Simulation summary

KTi3NbO9 (Pmn21)
functional: DFT (r2SCAN)
density: 3.86 g/cm³
energy above competing phases: 5 meV/atom
cohesive energy: 6.48 eV/atom

NaGaS2 (I4/mcm)
functional: DFT (r2SCAN)
density: 3.23 g/cm³
energy above competing phases: 39 meV/atom
cohesive energy: 3.55 eV/atom

Sm3Er3Tl2 (Im-3m)
functional: DFT (r2SCAN)
density: 9.86 g/cm³
energy above competing phases: 52 meV/atom
states at Fermi level: 0.60 per eV per atom

antimonyl iodide (P4/nmm)
functional: r2SCAN+rVV10
density: 6.35 g/cm³
cohesive energy: 3.28 eV/atom

MoPb12S2 (R3m)
functional: r2SCAN+rVV10
density: 10.55 g/cm³
cohesive energy: 3.45 eV/atom
states at Fermi level: 0.485 per eV per atom

ScSb2S4I (C2/m), spin-restricted
functional: r2SCAN+rVV10
density: 4.36 g/cm³
cohesive energy: 3.85 eV/atom

ScMgNiIn (F-43m)
functional: DFT (r2SCAN)
density: 5.84 g/cm³
cohesive energy: 3.50 eV/atom
states at Fermi level: 0.253 per eV per atom

LiAl(TeO3)2 (P21/c)
functional: DFT (r2SCAN)
density: 5.49 g/cm³
energy above competing phases: 79 meV/atom
cohesive energy: 4.44 eV/atom